First-principles data

r2SCAN+rVV10 run on Tl2AgAsCl6 (I4/m) finished: conduction-band effective mass parallel to the ab plane = 0.54 mₑ, electron m* (∥ c) = 0.44 mₑ
r2SCAN run on EuZnAsF (P4/nmm) finished: EFG Vzz (Eu) = 4.49 ×10²¹ V/m², EFG asymmetry parameter η at the Eu site = 0.01, Eu quadrupolar coupling magnitude = 98.0 MHz, max. NQR freq. (Eu) = 29.4 MHz, EFG Vzz (Zn) = -1.05 ×10²¹ V/m², EFG asymmetry parameter η at the Zn site = 0.01
r2SCAN shifted to the HSE06 gap + spin-orbit coupling run on TlLaI (P-3m1) finished: long-wavelength index of refraction = 3.56, optical permittivity ε_opt = 12.6, RI at 589 nm = 3.57, birefringence in the long-wavelength limit = 0.471, birefringence Δn at 589 nm = 0.328, threshold energy for direct absorption of 1 per micrometer = 0.96 eV
r2SCAN run on intermetallic MgTiIn2 (P4/mmm) finished: distance between the nearest titanium and indium atoms = 3.03 angstrom, shortest Mg–Mg bond length = 3.06 angstrom
HSE06 run on Rb3PO4 (Pnma) finished: theoretical smallest direct band-gap energy Eg,dir = 5.42 eV, theoretical SOC-corrected band gap = 5.42 eV
r2SCAN+rVV10 run on HfTeSe (P3m1) finished: K/G = 1.40, longitudinal sound velocity = 2.82 km/s, shear sound velocity = 1.70 km/s, mean sound velocity vm = 1.88 km/s, T_Debye = 185 K, κ_min = 0.38 W/m·K
r2SCAN run on strontium lanthanum tin oxide (Sr2La4Sn3O2) (I4/mmm), 119Sn Mössbauer spectrum finished: average isomer shift relative to CaSnO3 or SnO2 = 1.88 mm/s
r2SCAN+rVV10 run on potassium neptunium sulfide (KNpS3) (Pm-3m) finished: λ_dip (reflectance) = 520 nm, reflectance at the dip = 22 %